LAK on r2SCAN geometries predicts that an O atom (bonded to 2 In, 1 Ga and 1 Zn; 3.23 Å from the defect) at an O vacancy (charge +2; the missing O was bonded to 3 In; nearest metals In at 2.3 Å, In at 2.6 Å, In at 2.7 Å, Ga at 2.8 Å and Ga at 3.1 Å) in amorphous InGaZnO4 (cooled at 3 K/ps) (remark: such values missed their lab check; a learned potential made the glass) has a nuclear quadrupole coupling constant C_Q of ¹⁷O of 2.65 MHz.